First-principles data

At the EAM (force field) level, L12 MgAg3 [Pm-3m] shows a bulk modulus K of 84 GPa.
According to SevenNet-0 (machine-learned potential), In4Al2AsSb5 [P3m1] has a bulk modulus K of 42 GPa.
At the PET-OMat-S (machine-learned potential) level, Ga2PAs [Pmn21] (on the lattice of In2PAs) shows a bulk modulus K of 17 GPa.
According to WC, ordered In0.5Al0.5P0.5Sb0.5 [P-4m2] has a bulk modulus K of 60 GPa.